Simulation summary

With r2SCAN+U, we obtain for Rb2NaPu3O12 [R-3m] a mean Bader basin volume (Rb) of 31.1 Å³, a mean Bader basin volume (Na) of 8.2 Å³, a mean Bader basin volume (Pu) of 13.2 Å³ and a mean Bader basin volume (O) of 16.9 Å³. Calculations on Ta4Pt2C [Fd-3m] with r²SCAN yield a mean Bader basin volume (Ta) of 13.9 Å³, a mean Bader basin volume (Pt) of 20.5 Å³ and a mean Bader basin volume (C) of 11.7 Å³. With r2SCAN+rVV10, we obtain for K3NaTe2 [Ibam] a mean Bader basin volume (K) of 25.2 Å³, a mean Bader basin volume (Na) of 11.2 Å³ and a mean Bader basin volume (Te) of 69.5 Å³. With r²SCAN, we obtain for Zr6RuIn [R-3] a mean Bader basin volume (Zr) of 19.3 Å³, a mean Bader basin volume (Ru) of 28.7 Å³ and a mean Bader basin volume (In) of 28.4 Å³. Calculations on C6H8KNO4 [C2/c] with r2SCAN+rVV10 yield a mean Bader basin volume (K) of 18.8 Å³, a mean Bader basin volume (C) of 9.1 Å³, a mean Bader basin volume (O) of 15.6 Å³, a mean Bader basin volume (N) of 7.6 Å³ and a mean Bader basin volume (H) of 6.6 Å³. Calculations on La3YMn4Si4 [P4mm] with r²SCAN yield a mean Bader basin volume (La) of 25.9 Å³, a mean Bader basin volume (Y) of 18.6 Å³, a mean Bader basin volume (Mn) of 14.1 Å³ and a mean Bader basin volume (Si) of 26.3 Å³. Calculations on SrCeAgSe2S [Cmcm] with r2SCAN+rVV10 yield a mean Bader basin volume (Ag) of 20.1 Å³, a mean Bader basin volume (Sr) of 19.7 Å³, a mean Bader basin volume (Ce) of 20.2 Å³, a mean Bader basin volume (Se) of 33.4 Å³ and a mean Bader basin volume (S) of 26.8 Å³. With r²SCAN, we obtain for MgNi4Sn6 [I-42m] a mean Bader basin volume (Mg) of 7.3 Å³, a mean Bader basin volume (Ni) of 15.1 Å³ and a mean Bader basin volume (Sn) of 23.7 Å³.